Computed values

| Formula | System | Theory | Wiberg index for the titanium–chlorine bond | Wiberg index for the titanium–hydroxide bond | Lowest Ti–H2O bond order (Wiberg) | Largest Wiberg index between titanium and any aqua ligand |
|---|---|---|---|---|---|---|
| [TiCl(OH)(H2O)4]+ in aqueous media | spin-1/2 octahedral complex | ωB97M-V/SMD//B3LYP-D4 with no outer waters | 0.60 | 1.00 | 0.25 | 0.34 |